Computed values

* Bi₂O₃ (bismuth oxide) [P4̄2₁c]: DFT-r2SCAN vibrational free energy (50 K) 46 meV/atom, vibrational free energy (100 K) 42 meV/atom, vibrational free energy (200 K) 25 meV/atom, vibrational free energy (298 K) -2 meV/atom, vibrational free energy (600 K) -123 meV/atom, vibrational free energy (1000 K) -341 meV/atom
* Al₄Mo [Cm], 300 K: DFT-r2SCAN (remark: metallic, and in good metals electrons carry most of the heat; the lattice part leaves out scattering by electrons, so may be too high) lattice thermal conductivity 4.3 W/(m K), isotopically pure lattice thermal conductivity 4.3 W/(m K), lattice thermal conductivity in 100 nm grains 3.2 W/(m K), lattice thermal diffusivity 1.9 mm²/s, isochoric heat capacity 2.30 MJ/(m³ K), heat capacity weighted anharmonic linewidth percent of frequency 1.5